Formula  Space group  System  Functional  Surface energy per unit area [J/m2]
Mg2Sc3Pd4  P-3m1  (0001) surface, 8.7 Å film  r2SCAN  1.0